First-principles data

[GGA-PBEsol] monoclinic SnZrPb2O6 (Pm), under biaxial strain of +0.75% in the (001) plane: calculated minimum direct band gap = 2.489 eV
[PBE0-1/3] GeSb4Se7 (P-3m1), +1.5% uniaxial strain along [1-100] (remark: doubtful): calculated minimum direct band gap = 1.188 eV